Simulation summary

Within DD-PBE0 on HSE06 geometries, the Tc_Al defect in aluminum nitride (AlN) (q = -1, S = 5/2, approximately C_3v symmetry) is found to have a total spin-up minus spin-down population of the Al atoms of 0.33 electrons, a total spin-up minus spin-down population of the N atoms of 0.90 electrons and a total spin-up minus spin-down population of the Tc atoms of 3.77 electrons.
F on O's site next to Zn on Al's site in alpha-Al2O3 (R-3c) (charge +1, spin 1/2, about C1 symmetry) was studied in PBEsol on HSE06 geometries, where its total spin-up minus spin-down population of the Al atoms equals -0.01 electrons, its total spin-up minus spin-down population of the F atoms equals 0.00 electrons, its total spin-up minus spin-down population of the O atoms equals 0.95 electrons and its total spin-up minus spin-down population of the Zn atoms equals 0.06 electrons.
The Al_Si defect in tetragonal ZrSiO4 (I41/amd, No. 141) (Q = 0, S = 1/2, point group ~Cs) was studied in r2SCAN on HSE06 geometries (remark: a lower, rearranged state exists), where its total spin-up minus spin-down population of the Al atoms equals -0.01 electrons, its total spin-up minus spin-down population of the O atoms equals 1.04 electrons, its total spin-up minus spin-down population of the Si atoms equals -0.01 electrons and its total spin-up minus spin-down population of the Zr atoms equals -0.03 electrons.
Within HSE06, the (Ta_Zr + Al_Zr) complex in m-ZrO2 (q = -1, S = 1/2, approximately C1 symmetry) is found to have a total spin-up minus spin-down population of the Al atoms of 0.00 electrons, a total spin-up minus spin-down population of the O atoms of 0.25 electrons, a total spin-up minus spin-down population of the Ta atoms of 0.60 electrons and a total spin-up minus spin-down population of the Zr atoms of 0.15 electrons.
Al on C's site next to O on C's site in C (Fd-3m) (charge -2, spin 1/2, about C1 symmetry) was studied in DD-PBE0 on HSE06 geometries, where its total spin-up minus spin-down population of the Al atoms equals 0.01 electrons, its total spin-up minus spin-down population of the C atoms equals 0.88 electrons and its total spin-up minus spin-down population of the O atoms equals 0.12 electrons.
Within HSE06, the (Ta_Hf + Al_Zr) complex in ordered Hf0.5Zr0.5O2 (Pc, No. 7) (spin-1/2 center of approximate C1 symmetry in the -1 charge state, polar o-phase, Hf and Zr ordered on alternate (001) planes) is found to have a total spin-up minus spin-down population of the Al atoms of 0.00 electrons, a total spin-up minus spin-down population of the Hf atoms of 0.04 electrons, a total spin-up minus spin-down population of the O atoms of 0.23 electrons, a total spin-up minus spin-down population of the Ta atoms of 0.69 electrons and a total spin-up minus spin-down population of the Zr atoms of 0.05 electrons.
Within HSE06, the (Ta_Hf + Al_Hf) complex in monoclinic HfO2 (P21/c, No. 14) (q = +1, S = 1/2, approximately C1 symmetry) (remark: a lower, rearranged state exists) is found to have a total spin-up minus spin-down population of the Al atoms of -0.01 electrons, a total spin-up minus spin-down population of the Hf atoms of -0.02 electrons, a total spin-up minus spin-down population of the O atoms of 1.03 electrons and a total spin-up minus spin-down population of the Ta atoms of 0.00 electrons.